AgRhY₂ [No. 123] by r²SCAN => enthalpy of formation -0.6 eV per atom
MnNbO4 [Pm] by r²SCAN+U => relative change in magnetic moment per unit volumetric strain, (dM/M)/(dV/V) 0.12, bulk modulus under hydrostatic loading 84.9 GPa
NbOIBr [No. 5] by r²SCAN+rVV10 => electron effective mass 0.89 m₀
C₆H₁₃CdNO₉ [No. 4] by r²SCAN+rVV10 => elastic stiffness constant C46 -2.9 GPa
Sc2MgAu [P4/mmm] by r²SCAN => resistivity × MFP, worst axis 66.5 ×10⁻¹⁶ Ω m²
IrCoMn₂ [No. 119] by r²SCAN => DOS(E_F) (with SOC) 0.65 per eV per atom, E_coh (SOC) 4.62 eV per atom
Mg4Ga5Al2 [P2/m] by r²SCAN => Ga 4s contribution to N(E_F) in states per eV per Ga atom 0.097, Ga 4p contribution to N(E_F) in states per eV per Ga atom 0.41, Al 3p contribution to N(E_F) in states per eV per Al atom 0.42
Al₄Pd₃Sr₂Ge [No. 115] by r²SCAN => Pd–Al nearest-neighbor distance 2.54 Å, Al–Ge nearest-neighbor distance 2.60 Å, Sr–Al nearest-neighbor distance 3.33 Å
Sn₂Eu₅As₆ [No. 55] by r²SCAN+rVV10 => L* 66, a* coordinate in CIELAB color space 1, CIELAB b* -4, CIELAB chroma C* 4
Pd₃LiFr₂F₁₂ [No. 166] by HSE => computed VBM–CBM gap 2.1 eV
In₃IrY₄ [No. 123] by r²SCAN => bulk modulus under hydrostatic loading 71.1 GPa
AuRh₂Y₄ [No. 166] by r²SCAN => plasma energy ħω_p 4.01 eV, Fermi velocity v_F (rms) 5.07 ×10⁵ m/s, ρλ 16.1 ×10⁻¹⁶ Ω m², lowest free-carrier plasma energy 3.80 eV, maximum plasma frequency 4.11 eV, ρ_0λ along the best axis 15.4 ×10⁻¹⁶ Ω m²
NbCuK₂S₄ [No. 70] by r²SCAN+rVV10 => mean Bader basin volume V_Bader of K 22.0 Å3, mean Bader basin volume V_Bader of Cu 13.8 Å3, mean Bader basin volume V_Bader of Nb 13.9 Å3, mean Bader basin volume V_Bader of S 33.2 Å3
Zr2PtGa [P21/m] by r²SCAN => Pt–Ga nearest-neighbor distance 2.68 Å, Zr–Pt nearest-neighbor distance 2.77 Å
Ag3PSe4 [Pmn21] by r²SCAN => elastic stiffness constant C11 62.2 GPa, elastic stiffness constant C12 37.8 GPa, elastic stiffness constant C13 22.1 GPa, elastic stiffness constant C22 72.7 GPa, elastic stiffness constant C23 34.4 GPa, elastic stiffness constant C33 58.8 GPa
C₁₂H₁₂N₂O₂S₂ [No. 14] by r²SCAN+rVV10 => electron effective mass along b 6.5 m₀, electron effective mass m_e* at 7° to [101] 19 m₀, electron effective mass m_e* at 9° to [10−1] 33 m₀